Computed values

Ir in place of one Si atom 4.6 Å below the Si-terminated NiSi2(111) surface was studied in rev-vdW-DF2, where its height of Ir above the clean surface's top atoms equals -4.62 Å, its displacement of Ir from the lattice site equals 0.01 Å, its distance from Ir to the nearest Ni equals 2.52 Å, its distance from Ir to the nearest Si equals 2.53 Å, its Bader charge of Ir equals -0.93 e and its largest displacement of a host atom equals 0.31 Å.
Ir substituting for one Pd atom at a depth of 2.3 Å in Pd(111) was studied in rev-vdW-DF2, where its height of Ir above the clean surface's top atoms equals -2.26 Å, its displacement of Ir from the lattice site equals 0.00 Å, its distance from Ir to the nearest Pd equals 2.73 Å, its Bader charge of Ir equals 0.04 e and its largest displacement of a host atom equals 0.04 Å.